Relaxed structures from a DFT study of interstitial Mg at the perfect basal screw dislocation in AlN (P63mc)

They can include metastable forms and reference structures, such as a clean host or a free molecule. Learned potentials proposed many of the starting structures, and made any amorphous part.

The defect in the dipole's cell (Al288MgN288, charge +2), relaxed in r2SCAN:
577
Lattice="16.2484 -14.9327 1.5532 16.1962 14.9327 -1.5536 0 0 12.4276" pbc="T T T"
N 22.726 7.2 -0.685
Al 10.149 7.739 -0.595
Al 20.934 7.8 -0.504
N 20.939 9.688 -0.47
N 20.934 4.718 -0.392
Al 11.954 5.274 -0.379
N 11.943 7.17 -0.432
N 17.334 7.184 -0.375
Al 15.539 7.77 -0.362
N 15.541 9.663 -0.362
Al 11.955 10.228 -0.449
Al 17.332 10.265 -0.363
Al 20.9 2.822 -0.26
N 15.544 4.685 -0.28
Al 17.326 5.293 -0.303
N 17.328 12.159 -0.292
Al 15.537 12.742 -0.265
N 11.932 2.194 -0.156
N 17.312 2.189 -0.116
Al 15.523 2.79 -0.128
N 15.562 -0.301 0.135
Al 17.342 0.294 0.117
N 20.954 -0.316 0.245
Al 11.955 0.293 0.164
N 3.772 2.211 0.182
Al 29.069 2.795 0.157
N 17.34 -2.789 0.306
Al 15.545 -2.199 0.275
Al 22.708 0.322 0.33
N 25.392 2.191 0.288
N 11.958 -2.79 0.36
Al 20.947 -2.219 0.399
N 10.197 -0.297 0.352
Al 10.172 -2.181 0.5
Al 7.444 2.796 0.518
N 10.158 -5.255 0.612
Al 22.745 -4.732 0.613
N 22.729 -2.834 0.577
N 7.442 4.696 0.586
Al 25.46 5.317 0.568
Al 23.648 7.801 0.842
N 26.405 -5.295 0.936
Al 6.535 -4.649 0.916
Al 23.658 2.866 0.911
N 23.672 4.743 0.906
N 9.219 7.177 0.948
N 6.522 -2.755 0.953
Al 9.23 5.269 0.96
Al 26.446 -2.205 1.052
Al 20.001 5.355 1.132
N 20.021 7.226 1.065
Al 12.85 7.757 1.128
N 12.85 9.651 1.116
Al 20.026 10.272 1.104
N 28.209 -2.808 1.197
Al 4.731 -2.184 1.166
N 26.418 -0.313 1.199
N 9.179 2.198 1.241
N 12.859 4.684 1.201
N 14.645 7.174 1.195
Al 18.223 7.794 1.168
N 18.23 9.681 1.184
Al 14.644 10.249 1.193
Al 6.479 0.336 1.302
N 19.984 2.204 1.345
N 18.236 4.7 1.257
Al 14.648 5.279 1.261
N 14.639 12.145 1.274
Al 18.228 12.75 1.27
N 4.718 -0.288 1.371
N 31.775 -0.293 1.435
Al 28.188 0.289 1.387
N 14.635 2.193 1.449
Al 12.844 2.791 1.383
Al 18.197 2.804 1.399
Al 1.118 0.307 1.458
N 14.652 -12.738 1.66
Al 18.239 -12.132 1.694
N 12.871 -0.298 1.733
N 18.275 -0.303 1.713
Al 14.646 0.294 1.663
Al 20.049 0.316 1.733
N 28.16 2.189 1.693
N 18.253 -10.231 1.839
Al 14.661 -9.652 1.844
N 14.652 -2.791 1.843
Al 18.228 -2.207 1.847
Al 4.682 2.815 1.777
Al 26.409 2.818 1.815
N 12.868 -10.244 1.9
Al 20.044 -9.64 1.931
N 14.649 -7.757 1.912
Al 18.24 -7.176 1.933
N 18.245 -5.279 1.928
Al 14.648 -4.686 1.918
N 20.023 -2.81 1.944
Al 12.859 -2.193 1.885
Al 9.22 0.283 1.899
N 6.436 2.19 1.938
N 20.044 -7.739 2.027
Al 12.858 -7.16 1.977
N 12.857 -5.27 1.995
Al 20.033 -4.718 1.991
Al 23.804 -2.367 2.009
N 23.735 -0.411 2.045
N 9.236 -2.759 2.096
N 26.377 4.702 2.078
Al 6.506 5.276 2.127
N 9.246 -7.728 2.151
Al 23.677 -7.175 2.24
N 23.686 -5.24 2.217
Al 9.247 -4.654 2.18
N 7.455 -5.239 2.443
N 22.732 7.219 2.42
Al 25.518 -4.734 2.482
Al 7.453 -2.172 2.497
Al 22.733 5.341 2.468
Al 10.149 7.739 2.52
N 25.519 -2.837 2.562
N 22.653 2.417 2.592
N 10.163 4.691 2.561
Al 20.931 7.798 2.611
N 20.937 9.687 2.641
N 3.822 -2.769 2.72
N 7.5 -0.279 2.71
Al 25.445 0.272 2.742
Al 20.872 2.994 2.727
N 20.911 4.825 2.7
Al 11.955 5.275 2.728
N 11.943 7.17 2.675
N 17.34 7.183 2.735
Al 15.541 7.769 2.747
N 15.541 9.663 2.746
Al 11.954 10.231 2.664
Al 17.331 10.268 2.747
Al 29.101 -2.203 2.783
Al 10.156 2.801 2.783
N 15.555 4.685 2.83
Al 17.339 5.29 2.81
N 17.326 12.161 2.816
Al 15.535 12.742 2.844
N 29.082 -0.305 2.933
N 11.932 2.195 2.95
N 2.022 -0.285 2.986
Al 3.805 0.32 2.973
Al 30.87 0.295 3.006
N 17.337 2.187 2.995
Al 15.536 2.79 2.984
N 17.339 -12.728 3.224
Al 15.551 -12.142 3.233
N 15.553 -0.304 3.235
Al 17.324 0.291 3.214
Al 11.955 0.293 3.27
N 3.772 2.212 3.288
Al 29.06 2.79 3.273
N 15.555 -10.244 3.384
Al 17.347 -9.651 3.4
N 17.34 -2.802 3.408
Al 15.542 -2.203 3.381
N 21.013 -0.367 3.428
N 25.478 2.185 3.357
N 20.957 -10.215 3.483
Al 11.976 -9.637 3.479
N 17.342 -7.755 3.478
N 11.952 -7.746 3.539
Al 15.545 -7.171 3.469
N 15.547 -5.276 3.474
Al 17.336 -4.701 3.471
N 11.96 -2.787 3.466
Al 20.836 -2.329 3.521
N 10.197 -0.297 3.46
Al 20.958 -7.166 3.593
N 20.971 -5.235 3.581
Al 11.958 -4.676 3.556
Al 10.173 -2.182 3.608
Al 22.858 -0.794 3.591
Al 7.443 2.797 3.622
Al 10.166 -7.129 3.684
N 10.161 -5.244 3.719
Al 22.769 -4.693 3.748
N 22.77 -2.693 3.71
N 7.441 4.698 3.689
Al 25.507 5.36 3.684
N 22.755 -7.742 3.77
Al 23.895 3.007 3.758
Al 6.535 -4.652 4.026
N 23.705 4.798 4.015
Al 23.647 7.792 3.96
N 26.405 -5.296 4.057
N 6.522 -2.756 4.061
Al 9.229 5.269 4.069
N 9.217 7.177 4.058
Al 26.414 -2.214 4.172
Mg 22.018 1.357 4.206
N 20.025 7.217 4.193
Al 12.849 7.757 4.236
N 12.85 9.651 4.225
Al 20.028 10.271 4.213
N 28.191 -2.803 4.309
Al 4.731 -2.184 4.274
N 26.381 -0.318 4.315
N 9.178 2.198 4.346
N 12.861 4.684 4.307
Al 20.018 5.343 4.286
N 14.644 7.173 4.301
Al 18.228 7.793 4.279
N 18.232 9.68 4.291
Al 14.643 10.248 4.302
Al 6.479 0.336 4.408
N 18.257 4.677 4.369
Al 14.65 5.278 4.366
N 14.637 12.143 4.381
Al 18.228 12.749 4.378
N 4.718 -0.288 4.478
N 31.773 -0.294 4.541
Al 28.169 0.279 4.5
N 20.083 2.14 4.462
Al 12.845 2.79 4.489
Al 18.246 2.781 4.513
Al 1.116 0.305 4.565
N 14.636 2.19 4.55
N 14.646 -12.738 4.769
Al 18.238 -12.132 4.802
N 12.87 -0.299 4.84
N 18.192 -0.344 4.81
Al 14.644 0.291 4.771
N 28.147 2.179 4.814
N 18.252 -10.231 4.946
Al 19.931 0.171 4.907
Al 4.681 2.813 4.883
N 12.864 -10.248 5.01
Al 14.659 -9.655 4.954
Al 20.043 -9.639 5.035
N 14.647 -7.76 5.021
Al 18.238 -7.178 5.042
N 18.24 -5.279 5.038
Al 14.648 -4.688 5.028
N 14.652 -2.791 4.952
Al 12.859 -2.193 4.994
Al 18.198 -2.248 4.976
Al 9.22 0.283 5.005
N 6.436 2.19 5.043
Al 26.391 2.794 4.987
N 20.044 -7.737 5.125
Al 12.857 -7.162 5.089
N 12.856 -5.272 5.105
Al 20.031 -4.728 5.137
N 20.013 -2.822 5.096
N 9.235 -2.763 5.205
N 23.692 -0.428 5.232
N 26.374 4.681 5.192
Al 6.506 5.269 5.234
N 9.258 -7.707 5.259
N 23.68 -5.241 5.326
Al 9.247 -4.66 5.293
Al 23.674 -7.176 5.35
Al 23.747 -2.337 5.455
N 22.726 7.18 5.536
N 7.453 -5.246 5.556
Al 25.508 -4.731 5.601
Al 7.453 -2.172 5.604
Al 22.734 5.288 5.612
Al 10.146 7.741 5.633
N 25.51 -2.83 5.7
N 10.164 4.687 5.665
Al 20.937 7.796 5.726
N 20.941 9.684 5.749
N 3.822 -2.769 5.828
N 7.5 -0.279 5.816
N 20.934 4.7 5.824
Al 11.954 5.275 5.833
N 11.942 7.17 5.782
N 17.338 7.176 5.837
Al 11.95 10.227 5.775
Al 29.096 -2.207 5.893
Al 25.453 0.259 5.898
Al 10.156 2.799 5.888
N 15.553 4.681 5.933
Al 17.338 5.283 5.915
Al 15.542 7.767 5.853
N 15.543 9.661 5.853
Al 17.332 10.265 5.855
N 17.327 12.157 5.924
N 29.082 -0.31 6.038
N 22.558 2.058 5.966
Al 15.535 12.74 5.951
N 2.022 -0.286 6.092
Al 3.805 0.318 6.079
Al 30.869 0.292 6.111
N 11.933 2.193 6.055
N 17.339 2.181 6.09
Al 15.537 2.787 6.082
Al 20.856 2.828 6.081
N 17.337 -12.73 6.33
Al 15.55 -12.144 6.341
N 15.542 -0.306 6.349
Al 17.311 0.286 6.347
Al 11.955 0.292 6.378
N 3.772 2.209 6.394
Al 29.061 2.786 6.384
N 15.555 -10.246 6.492
Al 17.347 -9.654 6.509
N 17.328 -2.806 6.535
Al 15.535 -2.204 6.497
N 20.918 -0.364 6.47
N 25.387 2.161 6.506
N 20.954 -10.217 6.588
Al 11.974 -9.648 6.595
N 11.949 -7.755 6.649
N 17.342 -7.757 6.587
Al 15.545 -7.174 6.578
N 15.545 -5.28 6.583
Al 17.334 -4.703 6.591
N 11.959 -2.79 6.574
N 10.197 -0.299 6.566
Al 20.951 -7.188 6.706
N 20.954 -5.285 6.696
Al 11.956 -4.679 6.666
Al 20.931 -2.259 6.66
Al 10.172 -2.183 6.715
Al 22.693 0.231 6.679
Al 7.444 2.792 6.728
Al 10.163 -7.141 6.81
N 10.159 -5.253 6.834
N 7.442 4.691 6.796
Al 25.446 5.279 6.795
N 22.754 -7.754 6.876
Al 22.749 -4.736 6.889
N 22.727 -2.835 6.896
Al 6.536 -4.651 7.135
N 23.655 4.666 7.142
Al 23.643 7.781 7.066
N 26.4 -5.294 7.17
N 6.522 -2.756 7.169
Al 23.66 2.775 7.223
Al 9.232 5.261 7.176
N 9.222 7.162 7.167
Al 26.421 -2.219 7.305
N 20.028 7.192 7.291
Al 12.849 7.756 7.343
N 12.851 9.649 7.333
Al 20.028 10.269 7.32
N 28.196 -2.811 7.423
Al 4.731 -2.185 7.382
N 26.412 -0.33 7.432
N 12.858 4.684 7.413
Al 20.02 5.31 7.388
N 14.644 7.171 7.406
Al 18.231 7.779 7.383
N 18.236 9.671 7.396
Al 14.643 10.246 7.408
Al 6.479 0.334 7.516
N 9.18 2.195 7.452
N 18.237 4.69 7.478
Al 14.648 5.277 7.471
N 14.639 12.142 7.489
Al 18.229 12.749 7.485
N 4.718 -0.289 7.585
N 31.774 -0.296 7.646
Al 28.18 0.279 7.611
N 19.961 2.176 7.62
Al 12.844 2.791 7.594
Al 18.193 2.795 7.643
Al 1.117 0.304 7.671
N 14.635 2.192 7.654
N 14.646 -12.742 7.877
Al 18.237 -12.135 7.909
N 12.868 -0.301 7.949
N 18.231 -0.317 7.916
Al 14.641 0.293 7.884
N 28.139 2.18 7.919
Al 20.002 0.287 7.966
Al 4.681 2.808 7.991
N 12.865 -10.253 8.12
N 18.25 -10.236 8.054
Al 14.658 -9.657 8.063
Al 20.041 -9.649 8.145
N 14.647 -7.762 8.13
N 18.244 -5.281 8.148
Al 14.646 -4.689 8.137
N 14.647 -2.794 8.063
Al 12.856 -2.195 8.103
Al 18.231 -2.217 8.079
Al 9.22 0.281 8.112
Al 26.37 2.79 8.08
N 20.041 -7.754 8.239
Al 12.856 -7.167 8.197
Al 18.242 -7.178 8.151
N 12.855 -5.276 8.212
Al 20.036 -4.711 8.238
N 20.024 -2.813 8.196
N 6.437 2.187 8.151
N 9.234 -2.765 8.313
N 23.715 -0.342 8.262
N 26.367 4.675 8.301
Al 6.504 5.259 8.341
N 9.237 -7.758 8.366
N 23.686 -5.292 8.444
Al 9.245 -4.661 8.401
Al 23.677 -7.196 8.465
Al 23.684 -2.235 8.452
N 22.729 7.173 8.64
N 7.452 -5.255 8.661
Al 25.483 -4.711 8.706
Al 7.453 -2.172 8.712
Al 22.727 5.277 8.715
Al 10.145 7.746 8.734
N 25.466 -2.806 8.802
N 10.165 4.681 8.773
Al 20.937 7.783 8.826
N 3.823 -2.772 8.935
N 7.501 -0.28 8.924
N 22.647 2.145 8.935
N 20.933 4.696 8.929
Al 11.952 5.275 8.94
N 11.94 7.171 8.889
N 17.336 7.181 8.945
N 20.94 9.676 8.854
Al 11.947 10.229 8.878
Al 29.099 -2.207 9.002
Al 25.451 0.26 8.993
Al 10.157 2.796 8.995
N 15.545 4.685 9.042
Al 17.33 5.29 9.024
Al 15.54 7.767 8.959
N 15.544 9.66 8.959
Al 17.334 10.261 8.959
N 17.33 12.155 9.029
N 29.092 -0.31 9.147
Al 20.9 2.799 9.106
Al 15.541 12.74 9.055
N 2.023 -0.287 9.199
Al 3.805 0.318 9.187
Al 30.874 0.293 9.218
N 11.933 2.192 9.162
N 17.306 2.187 9.212
Al 15.521 2.79 9.197
N 17.338 -12.732 9.438
Al 15.551 -12.144 9.448
Al 17.328 0.291 9.443
N 15.55 -0.304 9.455
Al 11.956 0.292 9.486
N 3.772 2.208 9.503
Al 29.057 2.789 9.486
N 15.556 -10.247 9.599
Al 17.347 -9.654 9.615
N 17.337 -2.795 9.635
Al 15.543 -2.202 9.6
N 20.942 -0.323 9.554
N 25.396 2.173 9.619
N 20.954 -10.227 9.697
Al 11.962 -9.651 9.698
N 17.342 -7.758 9.695
Al 15.547 -7.171 9.684
N 15.548 -5.277 9.689
Al 17.338 -4.692 9.692
N 11.956 -2.793 9.682
Al 20.944 -2.224 9.74
N 10.197 -0.298 9.673
Al 22.7 0.315 9.667
N 11.945 -7.757 9.754
Al 20.955 -7.186 9.81
N 20.962 -5.284 9.798
Al 11.952 -4.684 9.771
Al 10.171 -2.182 9.822
Al 7.445 2.792 9.838
Al 10.153 -7.158 9.907
N 10.156 -5.264 9.935
N 7.443 4.69 9.907
Al 25.448 5.286 9.901
N 22.75 -7.773 9.986
Al 22.757 -4.709 9.969
N 22.735 -2.805 9.958
Al 6.535 -4.654 10.239
Al 23.644 7.786 10.166
N 26.397 -5.286 10.27
N 6.522 -2.759 10.275
Al 23.667 2.799 10.313
N 23.66 4.688 10.254
Al 9.232 5.26 10.281
N 9.223 7.16 10.269
Al 26.407 -2.215 10.395
N 20.027 7.191 10.394
Al 12.849 7.756 10.448
N 12.854 9.649 10.435
Al 20.027 10.271 10.423
N 28.189 -2.808 10.527
Al 4.732 -2.184 10.488
N 26.419 -0.326 10.529
N 12.855 4.684 10.52
Al 20.02 5.303 10.479
N 14.643 7.173 10.514
Al 18.231 7.781 10.489
N 18.236 9.672 10.504
Al 14.645 10.248 10.512
Al 6.479 0.335 10.623
N 9.181 2.196 10.561
N 18.235 4.694 10.583
Al 14.644 5.279 10.579
N 14.644 12.143 10.592
Al 18.229 12.75 10.591
N 4.719 -0.289 10.692
Al 28.185 0.282 10.714
N 19.984 2.187 10.692
Al 12.839 2.791 10.703
Al 18.205 2.797 10.733
N 31.779 -0.295 10.753
Al 1.12 0.306 10.778
N 14.626 2.191 10.767
N 14.645 -12.74 10.983
Al 18.239 -12.135 11.015
N 18.248 -0.307 11.022
Al 14.647 0.292 10.989
Al 20.023 0.3 11.049
N 28.143 2.184 11.025
N 12.871 -0.301 11.056
Al 4.682 2.813 11.099
N 12.864 -10.25 11.223
N 18.251 -10.237 11.16
Al 14.657 -9.654 11.166
Al 20.042 -9.648 11.249
N 14.647 -7.759 11.235
Al 14.647 -4.686 11.24
N 14.65 -2.791 11.167
Al 12.858 -2.195 11.208
Al 18.24 -2.207 11.175
Al 9.22 0.282 11.219
Al 26.377 2.803 11.174
N 20.04 -7.755 11.343
Al 12.855 -7.165 11.3
Al 18.244 -7.173 11.255
N 12.856 -5.274 11.317
N 18.248 -5.275 11.251
Al 20.04 -4.699 11.326
N 20.034 -2.798 11.288
N 23.72 -0.317 11.349
N 6.437 2.189 11.26
N 9.235 -2.764 11.418
N 26.374 4.687 11.406
Al 6.507 5.268 11.449
N 9.238 -7.752 11.474
N 23.688 -5.295 11.533
Al 9.245 -4.661 11.503
Al 23.679 -2.213 11.492
Al 23.679 -7.197 11.559
N 7.453 -5.251 11.764
Al 25.482 -4.708 11.805
Al 7.453 -2.172 11.817
Al 22.726 5.313 11.805
N 25.458 -2.797 11.912
N 10.164 4.686 11.883
N 3.822 -2.77 12.04
N 7.501 -0.28 12.03
N 22.644 2.16 11.997
Al 29.108 -2.204 12.098
Al 25.456 0.268 12.073
Al 10.156 2.798 12.105
N 2.023 -0.286 12.307
N 29.095 -0.307 12.251
Al 3.805 0.32 12.294
Al 30.877 0.296 12.323
N 17.34 -12.73 12.544
Al 15.553 -12.141 12.552
N 15.557 -10.245 12.704
Al 17.348 -9.651 12.719
N 20.956 -10.218 12.805
Al 11.968 -9.643 12.802
N 17.344 -7.756 12.798
Al 15.548 -7.17 12.788
N 15.55 -5.274 12.794
Al 17.34 -4.69 12.793
N 11.948 -7.75 12.86
Al 20.952 -7.188 12.909
N 20.954 -5.288 12.894
Al 11.954 -4.68 12.876
Al 10.158 -7.146 13.008
N 22.755 -7.756 13.095
